Calculated properties

| compound | symmetry | system | method | remark | result |
|---|---|---|---|---|---|
| CaSrBa₄O₆ | C2/m | - | DFT (PBEsol) | doubtful: the cell and its end members may not have kept one structure | formation energy referenced to the Immm phases of Ba₂SrO₃ and Ba₂CaO₃ 2.554 meV/atom |
| Sn₄AgIr₃Sr₂ | P4̄m2 | neutral Ir on the Sn site (site 2 of 3), vs. pure elements, 30 atoms/cell | rev-vdW-DF2 | doubtful: it includes the strain energy of another functional's geometry | formation enthalpy 1.1 eV |
| Pt₉RuMg₂ | P4/mmm | neutral Pt monovacancy (site 3 of 4), 24-atom simulation cell | rev-vdW-DF2 | - | DOS within ~0.4 eV of EF 0.972 states/eV per atom |
| ZnHfN2 | I-42d | (110) surface, 9.9 Å film | MACE-MPA-0 (machine-learned potential) | - | surface formation energy 1.6 J/m² |
| Nb₃ZrCN₃ | P3m1 | neutral C monovacancy, vs. pure elements, 32 atoms/cell | TM | doubtful: it includes the strain energy of another functional's geometry | formation enthalpy 1.6 eV |
| GaMn₂Mo (110) | P4/mmm | thickness t = 6.3 Å | PBEsol+DMFT | - | max. long-lived d moment (PM state) 3.312 μ_B; largest instantaneous d-shell magnetic moment 3.540 μ_B |
| Sn₂Au₂Sr₃ (001) | C2/m | thickness t = 15.1 Å | r2SCAN+D3(BJ)-ATM | - | surface formation energy 0.8 J/m² |
| ZrCoNiSn | F-43m | - | DFT (r2SCAN) | - | lattice parameter along the a axis 6.240 Å; mass density 8.953 g/cm3; mean nearest-neighbor separation 2.702 Å; shortest nearest-neighbor distance 2.702 Å |
| ordered Hf₀.₈Ti₀.₂Zn (101) | P4/mmm | thickness t = 12.6 Å | HISS | - | calculated band gap 0.0 eV |
| Heusler InNi₂Mg (110) | - | thickness t = 8.6 Å | r2SCAN+rVV10 | - | work function 4.4 eV |
| VMgO₃ | Cmcm | - | EV93 | - | largest single-site spin moment (m_max) 1.014 μ_B |
| L12 Pd₃Ti | Pm3̄m | Sc on the Ti site, x_Sc = 25% | PBEsol+DMFT | - | max. long-lived d moment (PM state) 0.076 μ_B; largest instantaneous d-shell magnetic moment 1.599 μ_B |
| Pt₃SrSi₂ (101̄0) | P6₃/mmc | thickness t = 7.2 Å | DFT (PBEsol) | - | surface formation energy 1.6 J/m² |
| Sc₆Ge₂PS₃ | P1̄ | O on the S site (site 1 of 2), sublattice concentration 1/9 | DFT (r2SCAN) | - | DOS within ~0.4 eV of EF 0.240 states/eV per atom |
| Rh3NiGa2 | P4/mmm | - | DFT (r2SCAN) | - | lattice parameter along the a axis 2.989 Å; lattice parameter c 8.840 Å; mass density 10.65 g/cm3; mean nearest-neighbor separation 2.565 Å; shortest nearest-neighbor distance 2.552 Å |
| Hf₂ZrSe₃S₃ | Cm | - | rev-vdW-DF2 | - | hole conductivity effective mass (directional harmonic mean) 0.540 m₀; isotropic shear modulus μ (Hill approximation) 25.03 GPa; VRH Young's modulus 60.72 GPa; maximum zone-centre phonon frequency ω_max of the modelled cell 302.0 cm-1; formation energy referenced to the P3̄1m phases of ZrHf₂Se₆ and ZrHf₂S₆ 2.281 meV/atom; Voigt-Reuss-Hill Poisson ratio ν_VRH 0.213 |
| Sn4GeSiC2 | Pm | - | PET-OMat-S (machine-learned potential) | doubtful: the cell and its end members may not have kept one structure | formation energy referenced to the Pm phases of Ge₅SiC₂ and Sn₅SiC₂ -24.41 meV/atom |
| AlZn₂AgLa₄ | R3̄m | - | DFT (PBEsol) | - | DOS within ~0.4 eV of EF 0.923 states/eV per atom |
| Ag8SbAsP | C2 | - | DFT (r2SCAN) | - | mass density 8.526 g/cm3; mean nearest-neighbor separation 2.623 Å; lattice parameter along the a axis 8.057 Å; b lattice parameter 11.41 Å; lattice parameter c 4.654 Å; lattice angle β of the conventional cell 96.97 degrees |
| PtRb₃H₅ | P4/mbm | Au on the Pt site, sublattice concentration 1/4 | DFT (PBEsol) | - | total magnetic moment per cell 1 μ_B; largest single-site spin moment (m_max) 0.017 μ_B |
| KO₃Br (112̄0) | R3m | thickness t = 5.9 Å | HSE06@PBE | - | valence band maximum below the vacuum level 7.7 eV |
| ZnRuLa (101̄0) | P6̄2m | thickness t = 12.0 Å | hybrid DFT (HSE06) | - | DOS within ~0.2 eV of EF 0.462 states/eV per atom |
| MoMnSc₂O₆ | R3 | - | DFT (r2SCAN) | doubtful: two programs disagree under PBEsol | reflectance (589 nm) 12.15 %; extinction coefficient κ (λ = 589 nm) 0.008; extinction coefficient κ (λ = 193 nm) 0.946 |
| PtLi₂Br₆ | P3̄1m | two-dimensional structure, 2-layer slab | mBEEF | - | electron affinity (EA) 5.2 eV |
| Sn₂Ti₂Sc₂O (100) | I4/mmm | thickness t = 10.3 Å | DFT (r2SCAN) | - | work function 3.7 eV |
| Ta2Nb5 | R-3m | (10-11) surface, 7.9 Å film | r2SCAN+SOC | - | DOS within ~0.2 eV of EF 1.206 states/eV per atom |
| Zn₆S₅Te | C2 | neutral Zn monovacancy (site 2 of 3), vs. pure elements, 36 atoms/cell | DFT (PBEsol) | - | formation enthalpy 3.6 eV |
| O3-sodium cobalt oxide (112̄0) | R3̄m | thickness t = 5.8 Å | LDA+U | - | valence band maximum below the vacuum level 4.8 eV |
| Ni₂SrSb₂ | P4/nmm | - | PBEsol+DMFT | - | calculated band gap 0.0 eV |
| SnCuZr (010) | Pnma | thickness t = 8.6 Å | optB86b-vdW | - | DOS within ~0.2 eV of EF 0.671 states/eV per atom |
| In₂PdHf₆ | P6̄2m | Sn on the In site, sublattice concentration 1/6 | r2SCAN+SOC | doubtful: it includes the strain energy of another functional's geometry | substitution energy -0.6 eV |
| AlLa₃BeS₇ | P6₃ | Sn on the Al site, sublattice concentration 1/4 | r2SCAN+D3(BJ) | - | substitution energy 3.0 eV |